| formula | system | method | remark | core-level In 3d binding-energy shift (relative to its element's mean in the defect-free film) [eV] |
|---|---|---|---|---|
| In2O3 with an amorphous structure | In atom (neighbours O at 2.07, 2.18, 2.18, 2.29 and 2.31 Å; H at 1.91 Å; nearest metal In at 3.16 Å; 1.91 Å from the defect) at an O vacancy holding two H (charge 0; as two H on metals; the missing O was bonded to 4 In; nearest metals In at 2.1 Å, In at 2.2 Å, In at 2.4 Å, In at 2.9 Å and In at 3.9 Å) | LAK ΔSCF on r2SCAN geometries | not checked against measurements; a learned potential made the glass | -0.16 |
| amorphous In-Ga-Zn oxide (In:Ga:Zn = 3:1:2) | In atom (with a share of the trapped electrons; neighbours O at 2.15, 2.17, 2.23 and 2.23 Å; nearest metal In at 2.78 Å; 4.21 Å from the defect) at interstitial H (charge -1; as a hydroxyl; nearest metals Ga at 2.3 Å, Zn at 2.5 Å, In at 2.6 Å, In at 2.8 Å and Zn at 2.8 Å) | HSE06 ΔSCF on r2SCAN geometries | not checked against measurements; a learned potential made the glass; it may ionize in a larger cell; metals trap two of the electrons, and in HSE06 such forms are almost never as stable as charge +1; without the cell's charged background, about 0.2 eV higher per unit of positive charge | -0.70 |
| amorphous In-Ga oxide (In:Ga = 2:1) | In atom (neighbours O at 2.13, 2.16, 2.19, 2.22, 2.25 and 2.37 Å; nearest metal In at 3.26 Å; 2.53 Å from the defect) at interstitial H (charge +1; as a hydroxyl; nearest metals In at 2.5 Å, In at 2.7 Å, In at 2.7 Å, In at 2.8 Å and In at 2.9 Å) | LAK ΔSCF on r2SCAN geometries | not checked against measurements; a learned potential made the glass; without the cell's charged background, about 0.2 eV higher per unit of positive charge | 0.53 |
| a-In–Ga–Zn–O with cation ratio In:Ga:Zn = 2:3:1 | In atom (with a share of the trapped electrons; neighbours O at 2.14, 2.15, 2.18 and 2.19 Å; nearest metal Ga at 2.68 Å; 1.75 Å from the defect) at an O vacancy (charge 0; the missing O was bonded to 1 In and 2 Ga; nearest metals Ga at 1.6 Å, In at 1.7 Å, Ga at 2.2 Å, Zn at 2.9 Å and In at 3.1 Å) | r2SCAN ΔSCF | not checked against measurements; a learned potential made the glass | -0.22 |
| amorphous In-Zn oxide (In:Zn = 1:5) | In atom (with a share of the trapped electrons; neighbours O at 2.03, 2.26, 2.27 and 2.37 Å; nearest metal Zn at 2.72 Å; 5.41 Å from the defect) at interstitial H (charge -1; as a hydroxyl; nearest metals Zn at 2.4 Å, Zn at 2.4 Å, Zn at 2.6 Å, Zn at 2.8 Å and In at 2.9 Å) | r2SCAN ΔSCF | not checked against measurements; a learned potential made the glass; it may ionize in a larger cell; metals trap two of the electrons, and in HSE06 such forms are almost never as stable as charge +1; without the cell's charged background, about 0.2 eV higher per unit of positive charge | -0.75 |
| amorphous ternary oxide containing indium and gallium in a mole ratio of 1 to 1 | In atom (with a share of the trapped electrons; neighbours O at 2.14, 2.18, 2.20 and 2.51 Å; nearest metal Ga at 2.67 Å; 1.65 Å from the defect) at an O vacancy (charge 0; the missing O was bonded to 1 In and 2 Ga; nearest metals Ga at 1.5 Å, In at 1.6 Å, Ga at 2.6 Å, Ga at 3.3 Å and In at 3.4 Å) | r2SCAN ΔSCF | not checked against measurements; a learned potential made the glass | -0.02 |
| a-In–Ga–Zn–O with cation ratio In:Ga:Zn = 10:1:1 | In atom (neighbours O at 2.06, 2.08, 2.12, 2.15 and 2.49 Å; nearest metal In at 3.17 Å; 3.2 Å from the defect) at interstitial H (charge +1; as a hydroxyl; nearest metals In at 2.5 Å, In at 2.6 Å, In at 2.6 Å, In at 2.7 Å and In at 3.2 Å) | r2SCAN ΔSCF | not checked against measurements; a learned potential made the glass; without the cell's charged background, about 0.2 eV higher per unit of positive charge | 0.28 |
| a-In–Ga–Zn–O with cation ratio In:Ga:Zn = 4:2:3 | In atom (neighbours O at 2.10, 2.13, 2.15, 2.15 and 2.20 Å; nearest metal Zn at 3.24 Å; 2.14 Å from the defect) at an O vacancy (charge +2; the missing O was bonded to 2 In, 1 Ga and 1 Zn; nearest metals In at 2.1 Å, Zn at 2.3 Å, Ga at 2.5 Å, In at 2.7 Å and In at 3.4 Å) | LAK ΔSCF on r2SCAN geometries | not checked against measurements; a learned potential made the glass; without the cell's charged background, about 0.2 eV higher per unit of positive charge | 0.46 |